Computed values

Formula	System	Functional	Remark	Ionization potential [eV]
As2STe2	nanosheet	PBE	doubtful	5.7
SnSSe	sheet, +6% biaxial strain in its plane	r2SCAN+D3(BJ)	doubtful	6.8
gallium(II) sulfide (GaS)	nanosheet, +4.5% in-plane biaxial strain	PBE0@PBE	-	6.9
Bi2Te2Se	sheet, +0.75% biaxial strain in its plane	HSE06@PBE	doubtful: the step to a band edge, which was taken from another method's bands, may not hold here	5.7
Ge2SSe	sheet	PBEsol	-	4.4
InSbTe3	nanosheet, +1.5% in-plane biaxial strain	PBE	doubtful	5.0
WMo2S6	sheet	HSE06@PBE	-	6.0
CdSeMoO6	nanosheet, +1.5% in-plane biaxial strain	WC	-	8.3
BiSbSeTe2	sheet	PBE	doubtful	5.2
Sb2SeTe2	nanosheet, +2% in-plane biaxial strain	HSE06@PBE	doubtful	5.4
GeSb2Se4	nanosheet	rev-vdW-DF2	doubtful	5.0
ordered Ta0.5Nb0.5SeSI2	nanosheet, uniaxially strained in-plane by +3%, normal to a shortest lattice vector	r2SCAN+rVV10	-	5.4
HfSTe	nanosheet	r2SCAN	-	4.9
ordered In0.5Ga0.5S0.5Se0.5	nanosheet, +1.5% in-plane biaxial strain	HSE06@PBE	-	6.5
lead selenide (PbSe)	nanosheet	PW91	-	4.5
Hf2Te3S3	sheet, +3% biaxial strain in its plane	r2SCAN	doubtful	4.9
CaSnO2	nanosheet	HSE06@PBE	-	4.5
HfSSe	sheet	r2SCAN	doubtful	6.2
HgGeBr6	nanosheet	LDA	-	6.8
ordered TiS1.5Se0.5	nanosheet, uniaxial Δa/a_0 = +2% at fixed transverse dimensions, with a the shortest lattice vector	LDA	-	6.5
vanadium pentoxide (V2O5)	nanosheet, uniaxial Δa/a_0 = +2.4% at fixed transverse dimensions, with a the shortest lattice vector	PBE	-	8.7
HfSnSiGeTe8	nanosheet	PBEsol	-	4.6
GaSnSbS4	nanosheet	r2SCAN	doubtful	5.2
ordered Cd0.5Zn0.5F2	nanosheet, uniaxially strained by +1.2% along a shortest lattice vector	PBEsol	-	8.8